Compound	Case	Theory	Remark	Bader charge of the reacting O atom at the transition state [e]	Bader charge of the reacting Si atom at the transition state [e]	Bader charge of the reacting F atom at the transition state [e]	Bader charge of the reacting N atom at the transition state [e]
amorphous SiO2 with 4.1 F per nm²	etch step (*O)SiF3 + HF(g) + NH3(g) → *OH + NH3(g) + SiF4(g) (HF breaking the last Si-O back bond, with NH3 as the proton's relay; once the site has reacted with 2 HF), at the Si that starts bonded to F at 1.56, F at 1.57, F at 1.57 and O at 1.60 Å, whose 1.60 Å bond breaks, 1.45 nm² cell	r2SCAN+rVV10	one patch of a glass that a learned potential made; one site of one small amorphous model; the saddle covers only a later part of the step; the surface is metastable, as it has a lower form; charges from the smooth valence density	-1.50	3.29	-0.83	-1.28